When wolframite-type ScNbO4 (uniaxially strained by -1% along [001]) is calculated with GGA-PBEsol, the E(ε) − E(0) is 0.735 meV atom⁻¹ and the uniaxial tensile stress (negative in compression) is -2.036 GPa.
When Ta2RuV2N5 [P3m1] is calculated with r²SCAN, the electronic density of states near the Fermi level (within about 0.2 eV) is 0.356 states/eV per atom.
We ran r²SCAN on KNa2TlBrCl3 [Pm, #6] (+3% biaxial strain in (001), no Poisson relaxation) (remark: without LO-TO splitting) and found that its top zone-centre optical mode is 159 1/cm.
We ran r²SCAN on Sr4Pt intermetallic [P2/m, #10] (cell parameters taken from Ba4Pt) and found that its electronic density of states near the Fermi level (within about 0.2 eV) is 0.771 states/eV per atom.